## Ca₄Ru₃VO₁₄ (C2, #5)
r2SCAN+U results
maximum local magnetic moment: 1.41 μ_B
spontaneous magnetization: 0.00 T
energy by which FM order is favored over the best competing order: -83 meV per magnetic atom

## Li3Ni10Mn2O16 (P2221)
r2SCAN+U results
maximum local magnetic moment: 2.71 μ_B
spontaneous magnetization: 0.00 T
energy by which FM order is favored over the best competing order: -61 meV per magnetic atom

## VTlH (I4/mmm)
DFT (r2SCAN) results
maximum local magnetic moment: 1.54 μ_B
spontaneous magnetization: 0.00 T
unsigned degree of spin polarisation at EF: 0.00 %
energy by which FM order is favored over the best competing order: -122 meV per magnetic atom

## Nb3CrMn2C (Fd-3m)
DFT (r2SCAN) results
remark: the magnetic order is undecided
maximum local magnetic moment: 3.09 μ_B
spontaneous magnetization: 0.00 T
unsigned degree of spin polarisation at EF: 0.00 %

## CoBr2 (Pna21)
r2SCAN+rVV10 results
maximum local magnetic moment: 2.45 μ_B
spontaneous magnetization: 0.00 T
energy by which FM order is favored over the best competing order: -38 meV per magnetic atom
experiment: CoBr2 (P-3m1): ordered moment = 2.86 μB (for Co, 4.2 K)

## LiCaFeN₂ (P2₁/c, #14)
DFT (r2SCAN) results
maximum local magnetic moment: 3.11 μ_B
spontaneous magnetization: 0.00 T
energy by which FM order is favored over the best competing order: -625.6 meV per magnetic atom

## La₂AgO₄ (I4/mmm, #139)
hybrid DFT (HSE06) results
maximum local magnetic moment: 0.06 μ_B
spontaneous magnetization: 0.01 T

## W₂O₅ (C2/c, #15)
r2SCAN+U results
maximum local magnetic moment: 0.38 μ_B
spontaneous magnetization: 0.00 T
energy by which FM order is favored over the best competing order: -4 meV per magnetic atom

## Li₃MnAl₂NbO₇ (R3m, #160)
r2SCAN+U results
maximum local magnetic moment: 3.73 μ_B
spontaneous magnetization: 0.00 T
energy by which FM order is favored over the best competing order: -385 meV per magnetic atom

## Ca2PdRhF8 (C2/m)
hybrid DFT (HSE06) results
maximum local magnetic moment: 0.52 μ_B
spontaneous magnetization: 0.00 T
energy by which FM order is favored over the best competing order: -99.2 meV per magnetic atom

## Au₂RuO₅ (Imma, #74)
DFT (r2SCAN) results
maximum local magnetic moment: 0.56 μ_B
spontaneous magnetization: 0.00 T
unsigned degree of spin polarisation at EF: 0.00 %
energy by which FM order is favored over the best competing order: -43 meV per magnetic atom

## Ba₂MnF₇ (P2₁/c, #14)
r2SCAN+U results
remark: the magnetic order is undecided
maximum local magnetic moment: 3.29 μ_B
spontaneous magnetization: 0.27 T
energy by which FM order is favored over the best competing order: 0.0 meV per magnetic atom

## Fe5CoGe2 (Pn-3m)
DFT (r2SCAN) results
maximum local magnetic moment: 2.80 μ_B
spontaneous magnetization: 1.66 T
unsigned degree of spin polarisation at EF: 41 %
energy by which FM order is favored over the best competing order: 71 meV per magnetic atom

## NiScRhO₅ (P2₁/c, #14)
r2SCAN+U results
maximum local magnetic moment: 1.45 μ_B
spontaneous magnetization: 0.10 T
unsigned degree of spin polarisation at EF: 53 %

## GdLuY₂RuBr₅ (P1, #1)
DFT (r2SCAN) results
remark: the magnetic order is undecided
maximum local magnetic moment: 7.02 μ_B
spontaneous magnetization: 0.00 T
energy by which FM order is favored over the best competing order: -4 meV per magnetic atom

## ZnCrF₄ (P2/c, #13)
r2SCAN+U results
maximum local magnetic moment: 3.12 μ_B
spontaneous magnetization: 0.00 T
energy by which FM order is favored over the best competing order: -2 meV per magnetic atom

## TiGeMoO6 (P-1)
r2SCAN+U results
maximum local magnetic moment: 1.07 μ_B
spontaneous magnetization: 0.00 T
energy by which FM order is favored over the best competing order: -105 meV per magnetic atom

## Ca₃Co₃Fe₂O₁₂ (Pm, #6)
r2SCAN+U results
maximum local magnetic moment: 3.32 μ_B
spontaneous magnetization: 0.74 T
unsigned degree of spin polarisation at EF: 91 %
energy by which FM order is favored over the best competing order: 7 meV per magnetic atom

## Ba3ScInN4 (P-1)
DFT (r2SCAN) results
maximum local magnetic moment: 0.23 μ_B
spontaneous magnetization: 0.01 T
unsigned degree of spin polarisation at EF: 0.00 %

## VS₂F (Cmcm, #63)
r2SCAN+rVV10 results
maximum local magnetic moment: 1.47 μ_B
spontaneous magnetization: 0.00 T
unsigned degree of spin polarisation at EF: 0.00 %
energy by which FM order is favored over the best competing order: -46.8 meV per magnetic atom

## MgCo₈Ru₃ (P3̄m1, #164)
DFT-PBEsol results
maximum local magnetic moment: 1.56 μ_B
spontaneous magnetization: 0.00 T
unsigned degree of spin polarisation at EF: 0.00 %
energy by which FM order is favored over the best competing order: -12 meV per magnetic atom

## CmPS₃ (P2₁2₁2₁, #19)
r2SCAN+rVV10 results
maximum local magnetic moment: 6.69 μ_B
spontaneous magnetization: 0.00 T
energy by which FM order is favored over the best competing order: -2 meV per magnetic atom

## La₂CoSb₃ (P1̄, #2)
r2SCAN+rVV10 results
remark: the magnetic order is undecided
maximum local magnetic moment: 2.03 μ_B
spontaneous magnetization: 0.13 T
unsigned degree of spin polarisation at EF: 27 %

## LaMn₂Ge₂H (I4mm, #107)
DFT (r2SCAN) results
maximum local magnetic moment: 3.54 μ_B
spontaneous magnetization: 0.00 T
unsigned degree of spin polarisation at EF: 0.00 %
energy by which FM order is favored over the best competing order: -187 meV per magnetic atom

## Zr₃PtB₃ (P1, #1)
DFT (r2SCAN) results
remark: the magnetic order is undecided
maximum local magnetic moment: 0.09 μ_B
spontaneous magnetization: 0.01 T
unsigned degree of spin polarisation at EF: 2 %

## Na₄Cu₂NiF₁₀ (P2₁, #4)
DFT (r2SCAN) results
maximum local magnetic moment: 1.68 μ_B
spontaneous magnetization: 0.00 T

## ordered LaMn₂Ge₀.₅Si₀.₅C (Amm2, #38)
DFT (r2SCAN) results
maximum local magnetic moment: 2.84 μ_B
spontaneous magnetization: 0.01 T
unsigned degree of spin polarisation at EF: 4 %
energy by which FM order is favored over the best competing order: -131 meV per magnetic atom

## Y₂RuO₆ (P1̄, #2)
DFT (r2SCAN) results
maximum local magnetic moment: 0.89 μ_B
spontaneous magnetization: 0.00 T
energy by which FM order is favored over the best competing order: -14 meV per magnetic atom

## Mn₄IrTe₅ (P6₃/mmc, #194)
DFT (r2SCAN) results
remark: the magnetic order is undecided
maximum local magnetic moment: 4.37 μ_B
spontaneous magnetization: 0.00 T
unsigned degree of spin polarisation at EF: 0.00 %
energy by which FM order is favored over the best competing order: -81 meV per magnetic atom

## SrCuAsF7 (P21/c)
DFT (r2SCAN) results
maximum local magnetic moment: 0.76 μ_B
spontaneous magnetization: 0.00 T
energy by which FM order is favored over the best competing order: -1 meV per magnetic atom

## YMn₂Co₂Ga₂Ge₂ (I4mm, #107)
DFT (r2SCAN) results
remark: the magnetic order is undecided
maximum local magnetic moment: 3.60 μ_B
spontaneous magnetization: 0.12 T
unsigned degree of spin polarisation at EF: 3 %
energy by which FM order is favored over the best competing order: -9 meV per magnetic atom

## Y₂Cr₂S₅ (Pnma, #62)
r2SCAN+rVV10 results
maximum local magnetic moment: 3.37 μ_B
spontaneous magnetization: 0.00 T
unsigned degree of spin polarisation at EF: 0.00 %
energy by which FM order is favored over the best competing order: -25 meV per magnetic atom